compound, symmetry, system, functional, remark, result
α-Al2O3, #167, "(Ca(Al)–N(O)) defect complex, charge 0, atom: N with 1 O at 1.60 Å, 3 Al at 1.87 to 1.93 Å and 1 Ca at 2.21 Å, part of the defect", r2SCAN ΔSCF, such values missed their lab check, N 1s binding energy minus that of nitrogen substituting for oxygen in charge state -1 4.15 eV; initial-state contribution to the N 1s core-level shift relative to substitutional N on the O site in charge state -1 4.28 eV; N 1s XPS shift due to final-state effects (referenced to nitrogen substituting for oxygen in the -1 charge state) -0.13 eV
reaction SiH3CH3* → CH3* + SiH3* on Si-terminated tetragonal MoSi2(112) precovered with 16.9 F per nm², -, 1.24 nm² cell, RPBE//rev-vdW-DF2, "the surface itself rearranges; the layer rearranges into a higher form than its reference, and a lower one may exist; the layer has a lower arrangement that the search missed; may include a further rebuilding of the surface", reverse barrier referenced to the products adsorbed separately 2.44 eV